Calculated properties

crystal & symmetry & system & functional & upper cut-off frequency enclosing 50% of the integrated spectral thermal conductivity κ(ω) [cm^-1] & upper cut-off frequency enclosing 90% of the integrated spectral thermal conductivity κ(ω) [cm^-1] \\
\hline
trigonal F$_{6}$NiPt & P$\bar{3}$1c, no. 163 & at a temperature of 600 K & r²SCAN+U & 58 & 167 \\
In2AsP & P-4m2 & at 600 K & r²SCAN+rVV10 & 35 & 72 \\
hexagonal samarium(III) oxide & P$\bar{3}$m1, no. 164 & at a temperature of 300 K & r2SCAN & 68 & 290 \\
hexagonal CaGa$_{2}$P$_{2}$ & P6$_{3}$/mmc, no. 194 & at a temperature of 600 K & r2SCAN & 76 & 171 \\
cubic AlFeHfRh & F$\bar{4}$3m, no. 216 & at a temperature of 300 K & r2SCAN & 67 & 137 \\
orthorhombic CrN$_{2}$Zn & Pna2$_{1}$, no. 33 & at a temperature of 300 K & r2SCAN & 66 & 114 \\
monoclinic Al$_{2}$As$_{4}$Ba$_{2}$Ca & C2/m, no. 12 & at a temperature of 300 K & r²SCAN+rVV10 & 47 & 127 \\
orthorhombic N$_{3}$VZn$_{2}$ & Cmc2$_{1}$, no. 36 & at a temperature of 600 K & r2SCAN & 64 & 121 \\
α-MnMoO4-type chromium orthovanadate & C2/m, no. 12 & at a temperature of 600 K & r²SCAN+U & 70 & 266 \\
tetragonal MgO$_{6}$PtTe & P4$_{2}$nm, no. 102 & at a temperature of 300 K & r2SCAN & 82 & 155 \\
orthorhombic Er$_{3}$GaS$_{6}$ & Cmc2$_{1}$, no. 36 & at a temperature of 300 K & r2SCAN & 38 & 88 \\
monoclinic palladium(II) sulfate (PdSO$_{4}$) & C2/c, no. 15 & at a temperature of 600 K & r2SCAN & 46 & 162 \\
tetragonal CdCu$_{2}$S$_{4}$Si & I$\bar{4}$2m, no. 121 & at a temperature of 300 K & r2SCAN & 33 & 63 \\
Sr3Al3TaSi2O14 & P321 & at 600 K & r2SCAN & 65 & 437 \\
CdSnSbP & Cc & at 300 K & r²SCAN+rVV10 & 27 & 70 \\
orthorhombic B$_{4}$HoW & Pbam, no. 55 & at a temperature of 600 K & r2SCAN & 86 & 158 \\
In2AlMoO6 & R3 & at 300 K & r²SCAN+U & 68 & 122 \\
tetragonal BaSSe$_{2}$ & P$\bar{4}$2$_{1}$m, no. 113 & at a temperature of 300 K & r²SCAN+rVV10 & 39 & 81 \\
hexagonal CsNdS$_{2}$ & P6$_{3}$/mmc, no. 194 & at a temperature of 300 K & r²SCAN+rVV10 & 50 & 107 \\
Ir3Si & I4/mcm & at 600 K & r2SCAN & 84 & 176 \\
MgMn5Se6 & C2/m & at 300 K & r2SCAN & 46 & 119 \\
trigonal Al$_{2}$O$_{9}$Sr$_{3}$W & P$\bar{3}$m1, no. 164 & at a temperature of 600 K & r2SCAN & 93 & 371 \\
FeB2O4 & P-1 & at 600 K & r²SCAN+U & 127 & 669 \\
rhombohedral InSbSe$_{2}$ & R$\bar{3}$m, no. 166 & at a temperature of 300 K & r²SCAN+rVV10 & 42 & 106 \\